First-principles data

Compound  Case  Functional  Remark  Mixing energy relative to isostructural Hf2ZrS6 and ZrSn2S6 sheets [meV atom⁻¹]
HfZrSnS6 (hafnium zirconium tin sulfide)  two-dimensional (2D) nanosheet  PBEsol  doubtful: the cell and its end members may not have kept one structure  21.05